DFT results

At the r²SCAN+rVV10, from the optical spectrum level, ZrZnTe (space group P4/nmm) shows a plasma energy of the free electrons of 4.05 eV. According to HSE06, In2AlAsTe3 (space group Pmm2) has a calculated band gap of 0.60 eV. At the r²SCAN+rVV10 level, BaTl2I4 (space group I4/mmm) shows a formation energy of -1.23 eV/atom. At the r²SCAN level, Al2Os3La (space group P6/mmm) shows a formation energy of -0.26 eV/atom.